Computed values

PBEsol predicts that Mg5ZnS2Te4 (P3m1) has a formation enthalpy of -0.89 eV/atom.
HSE06 gives LiCa2AgCl6 (R3, no. 146) (at 0.5 GPa) a strong-absorption onset (α = 10 μm⁻¹) of 6.855 eV, a reflectance (589 nm) of 7.041 %, a n at 589 nm of 1.722, an imaginary refractive index (589 nm) of 0.000, a n at 193 nm of 2.130 and an imaginary refractive index (193 nm) of 0.089.
r2SCAN predicts that CoNi3PtGe (P3m1, no. 156) (on the lattice of CoNi3SiGe) has a net magnetic moment μ of 0.45 Bohr magnetons per atom.
r2SCAN gives ZrTi2Nb6 (C2/m, no. 12) a min. optical phonon freq. at Γ (imag. as negative) of 89.05 1/cm.